DFT results

We ran PBEsol on Y2TaNbO8 in C2 (-1.5% uniaxial strain along [001]) and found that its unit-cell parameter a is 6.929 Å, its unit-cell edge length b is 10.96 Å, its lattice constant c is 4.971 Å, its volumetric mass density is 6.679 g/cm3, its average nearest-neighbor distance is 1.954 Å and its shortest center-to-vertex distance in the O coordination polyhedron is 1.849 Å. When VPtS2Se2 in No. 12 is calculated with PBE+D3(BJ), the unit-cell parameter a is 12.03 Å, the unit-cell edge length b is 3.472 Å, the lattice constant c is 6.127 Å, the volumetric mass density is 6.896 g/cm3, the average nearest-neighbor distance is 2.418 Å and the β (conventional cell) is 118.2 °. When InGaB2N4 in No. 156 is calculated with PET-OMAD-S (machine-learned potential), the lowest optical-branch frequency at the BZ center (negative for an imaginary mode) is 86.68 1/cm. When wurtzite InN in No. 186 (+1.5% isotropic strain within the (0001) plane) is calculated with PBE+D3(BJ), the strain energy E_s is 4.801 meV/atom and the mean biaxial stress (tension positive) is 3.145 GPa.